{"formula": "zinc-blende InAs", "case": "manganese interstitial (Mn_i)", "xc": "r²SCAN+rVV10", "net atomic charge of Mn from Bader analysis, defect charge state +2 [e]": 0.93}
{"formula": "gas-phase reaction ZnHBr → ZnBr + H", "xc": "PBE0-D3(BJ)", "Zn-H bond length to the leaving ligand in the reactant [Å]": 1.508, "Σ(Wiberg-Mayer bond orders) to the leaving ligand": 0.64, "k_rel (relaxed force constant) of the bond undergoing dissociation [N/m]": 237, "Bader charge of the leaving ligand in the reactant [e]": -0.29, "vertical electronic dissociation energy (unrelaxed fragments) [kJ/mol]": 328}
{"formula": "amorphous Si3N4 bearing 4.3 NH2 groups and 4.3 NH groups per square nanometer", "case": "surface N atom (bonded to 3 Si; 3.6 Å below the adsorbate-free surface's top heavy atom) beside intact adsorbed Sn(NMe2)4, adsorbed at a surface density of 0.86 × 10¹⁴ per cm²", "xc": "HSE06 ΔSCF on r²SCAN+rVV10 geometries", "remark": "its lab check passed, but had no case like this; one small patch, and a learned potential made the glass; the surface is metastable, as it has a lower form; partly dissociated, with a bond stretched by over 18%; a bond of the surface opens", "nitrogen 1s ionisation energy referred to the adsorbate-free surface's vacuum level after calibration against a single measured line [eV]": 401.30, "N 1s core-level shift with respect to the substrate line [eV]": 0.23}
{"formula": "hydroxylated monoclinic HfO2(-111), with 2.3 terminal OH and 2.3 bridging OH per nm²", "case": "Cl atom (bonded to Hf of the surface) of reacted HfCl4 (split into Cl3Hf (on Hf and O) and Cl (on Hf)), coverage 0.76 per nm²", "xc": "HSE06 ΔSCF on r²SCAN+rVV10 geometries", "remark": "not checked against measurements; other products may be lower", "ΔE_B(Cl 2p3/2) relative to Hf-bonded Cl in HfCl4 gas [eV]": -3.62}
{"formula": "aqueous process that converts HBr + Al(OH)2(NHAl(OH)2(H2O))(H2O) to Al(OH)2(NH2)(H2O) + AlBr(OH)2(H2O)", "case": "un-ionized molecules at 1 M in pure water, without explicit solvation", "xc": "PBE0-D3(BJ)/SMD//B3LYP-D4", "remark": "checked against only a few measurements", "free energy of reaction ΔG_r (T = 25 °C) [kJ/mol]": -69.1}
{"formula": "ZnO", "sg": "P6_3mc, no. 186", "case": "Cd_Zn at the (10-10) IDB* inversion domain boundary, in the q = 0 charge state", "xc": "HSE06 on r²SCAN geometries", "remark": "not checked against measurements", "segregation energy at the site closest to the fault plane (negative = bound) [eV]": -0.018}
{"formula": "Si(CH3)(OH)* → SiCH3* + OH* on W(110)", "xc": "optB88-vdW//rev-vdW-DF2", "remark": "not checked against measurements", "energy change of the surface reaction, each species adsorbed on its own [eV]": -0.68}
{"formula": "interstitial fluorine at the (112)/[1-10] symmetric tilt boundary in WSi2 (C11b structure)", "case": "solute coverage of one atom per 0.82 nm²", "xc": "DFT (PBEsol)", "remark": "not checked against measurements", "change in Griffith work of interfacial separation per solute atom (Rice-Wang, negative if embrittling), solute at the energetically preferred site on either fracture surface [eV]": -3.15}
{"formula": "amorphous In-Ga-Zn-O (In:Ga:Zn = 2:1:1)", "case": "O atom (bonded to 2 In, 1 Ga and 1 Zn; 3.29 Å from the defect) at interstitial H (charge +1; as a hydroxyl; nearest metals In at 2.6 Å, Ga at 2.6 Å, In at 2.7 Å, Ga at 2.8 Å and In at 2.8 Å)", "xc": "HSE06 on r²SCAN geometries", "remark": "such values missed their lab check; a learned potential made the glass", "¹⁷O quadrupole coupling constant (C_Q) [MHz]": 2.73}
{"formula": "third transition state in the aqueous cleavage of the Si-O bond of Si(OSiH3)(OH)2-OSiH3 (a cluster model of SiO2) by two HF", "case": "3 further explicit waters, etchant at 1 mol/L, its parts already together, associative path; at this point: Si-O breaks", "xc": "ωB97M-V/SMD//B3LYP-D4", "Si(central)–O(leaving) Wiberg index": 0.22, "q_IAO(central Si) [e]": 1.95, "partial charge on the leaving oxygen from intrinsic atomic orbital analysis [e]": -0.88}
{"formula": "gas-phase reaction Ti(iBu)(OMe)3 → Ti(OMe)3 + iBu", "xc": "a collision-limit estimate on r²SCAN-D4//PBE0-D3(BJ)", "remark": "not checked against measurements", "log10 of the upper limit to the high-pressure-limit rate constant (s⁻¹) at 200 °C": -2.9, "log10 of the upper limit to the high-pressure-limit rate constant (s⁻¹) at 300 °C": 1.5, "log10 of the upper limit to the high-pressure-limit rate constant (s⁻¹) at 400 °C": 4.5}
{"formula": "oxygen vacancy (V_O) close to the interface between amorphous Al2O3 and amorphous InGaZn4O7", "case": "1.4 Å into the amorphous InGaZn4O7 from interface 2, total charge 0, reaction: the O vacancy + H2 → 2 H on its cations", "xc": "HISS + transition-state theory with a kT/h prefactor", "remark": "one path at one site in one model; not checked against measurements", "log10 of the backward rate constant in s⁻¹, including ZPE correction, at 125 °C": -5.6, "log10 of the backward rate constant in s⁻¹, including ZPE correction, at 400 °C": 2.2}
{"formula": "interstitial H in amorphous In-Zn oxide (In:Zn = 1:1)", "case": "162-atom sample no. 1, Fermi level at the conduction band minimum, against ½H2", "xc": "HISS", "remark": "a learned potential made the glass; not checked against measurements", "formation energy E^f[X^q] of the lowest-energy site, q = +1 [eV]": -0.94, "defect formation energy at the lowest-energy site (q = -1, only the hydride counted for q = -1) [eV]": 0.64}
{"formula": "Si", "sg": "Fd-3m", "case": "recoiling Si atom, bonded to 4 Si, 144-atom cell at 0 K, kicked along [-1 -0.48 0.9], 16° from pointing at a bonded neighbour, on a line that passes 0.7 Å from the Si atom 2.3 Å ahead", "xc": "r²SCAN molecular dynamics", "maximum PKA displacement at a recoil energy of 6.91 eV [Å]": 0.82, "maximum PKA displacement at a recoil energy of 8.29 eV [Å]": 0.89, "maximum PKA displacement at a recoil energy of 9.95 eV [Å]": 1.01, "maximum PKA displacement at a recoil energy of 11.9 eV [Å]": 1.26, "maximum PKA displacement at a recoil energy of 13.1 eV [Å]": 1.49, "maximum PKA displacement at a recoil energy of 14.3 eV [Å]": 1.76}
{"formula": "gas-phase reaction IrBr3 + H2 → IrHBr2 + HBr", "xc": "PBE0-D3(BJ)", "remark": "not checked against measurements; a ground state's spin is unsure", "298 K reaction enthalpy [kJ/mol]": -2.0, "entropy of reaction at 298 K and 1 bar [J/(mol K)]": 27}
{"formula": "amorphous In-Zn oxide (In:Zn = 5:1)", "case": "O atom (bonded to 3 In; to 4 In without the defect; 2.68 Å from the defect) at interstitial H (charge -1; as a hydroxyl; nearest metals In at 2.4 Å, In at 2.7 Å, In at 2.7 Å, In at 2.7 Å and In at 2.8 Å)", "xc": "LAK on r²SCAN geometries", "remark": "such values missed their lab check; a learned potential made the glass; it may ionize in a larger cell; metals trap two of the electrons, and in HSE06 such forms are almost never as stable as charge +1", "¹⁷O quadrupole coupling constant (C_Q) [MHz]": 3.76}
{"formula": "methyl-terminated amorphous SiO2 with residual OH (2.8 Si-CH3 and 1.4 OH per nm²), a model of SiOCH", "case": "tetrakis(dimethylamido)hafnium adsorbed on a full inhibitor layer of acetic acid (bound by AcOH + OH* → C2H3O2* + H2O; 0.7 per nm²), 1.45 nm² supercell, gas pressure 10 Pa", "xc": "transition-state theory on rev-vdW-DF2//r²SCAN+rVV10", "remark": "not checked against measurements; one patch of a glass that a learned potential made; the slab may have a lower form; with estimated vibrations", "common logarithm of the fraction of sites occupied by the intact molecule at equilibrium at 250 °C, disregarding reactions": -9.2}
{"formula": "gas-phase silylation Rh(acac)3 + SiH4 → Rh(SiH3)(acac)2 + Hacac", "case": "Hacac: acetylacetone (enol), acac: acetylacetonate", "xc": "ωB97M-V//ωB97X-D3(BJ)", "Eckart κ(T) for the highest transition state at T = 100 °C": 1.5, "Eckart κ(T) for the highest transition state at T = 200 °C": 1.3, "Eckart κ(T) for the highest transition state at T = 300 °C": 1.2, "Eckart κ(T) for the highest transition state at T = 400 °C": 1.1}
{"formula": "phosphosilicate glass with one P to eight Si (modelled as Si32P4O74)", "case": "reaction P-O + HF → P-F + H-O of one molecule with one P-O bond, at one 1.58 Å bond picked for a low transition state, with the attacked P bonded to 4 O, and the leaving O to 1 P and 1 Si at an angle of 137° to the bond", "xc": "r²SCAN+rVV10", "remark": "barely checked against measurements; the glass is a bond-switching model; other bonds change too; probably about 0.2 eV too low, to judge by coupled cluster on molecules; the highest of 2 saddles; the H passes by way of another atom; a higher saddle may lie on the way", "energy of the transition state with respect to the separated reactants (free molecule and glass) [eV]": 0.56, "activation energy relative to the molecule's lowest-energy state next to the bond [eV]": 1.36}
{"formula": "tetragonal (P42/nmc) HfO2 with Y on 12.5% of the cation sites and compensating vacancies on 3.12% of the O sites", "case": "clamped to the polar phase's (001) plane at 0% biaxial strain, in its own lowest orientation, one quasi-random Hf28Y4O62 cell", "xc": "DFT (PBEsol)", "remark": "not checked against measurements; the tetragonal cell is distorted, and is tetragonal only on average", "mean optical dielectric constant": 4.96}
{"formula": "CH3CHC(O)CHCHCHCH adsorbed on Ni(111)", "xc": "rev-vdW-DF2", "remark": "this method missed its lab check; close to its periodic image, so may depend on the cell's size", "formation energy relative to CH4(g), H2O(g) and H2(g) [eV]": 6.26}
{"formula": "elementary step CH3C(CH3)C(CH3)CH3* → CH3C(CH2)C(CH3)CH3* + H* on the RuAl(100) surface", "xc": "non-spin-polarized r²SCAN+rVV10//rev-vdW-DF2", "remark": "the same calculation in rev-vdW-DF2 missed its lab check; these minima needn't be the lowest", "forward reaction barrier relative to the local minimum directly before the TS [eV]": 1.055, "intrinsic reverse barrier from the local minimum adjoining the transition state on the product side [eV]": 1.502}
{"formula": "Pt", "sg": "Fm-3m, no. 225", "case": "silver as a solute on the (111) face, substitutional Ag in the topmost Pt layer at the base of a close-packed step (type B, triangular microfacet), Ag–Ag spacing 8.3 Å along the step, unreconstructed vicinal (332) with 12.8 Å terraces", "xc": "DFT (PBEsol)", "vertical position with respect to the bulk-terminated step edge (positive upward) [Å]": -2.05, "in-plane offset Δx from the unrelaxed step edge in the step-down direction [Å]": 1.00, "d_min(Ag-Pt) [Å]": 2.73}
{"formula": "the gas-phase dissociative ionization e⁻ + BrNO → NBr + O⁺ + 2 e⁻", "xc": "B2GP-PLYP-D3(BJ)//ωB97X-D3(BJ)", "remark": "not checked against measurements", "thermochemical threshold E_th(0 K) [eV]": 19.04}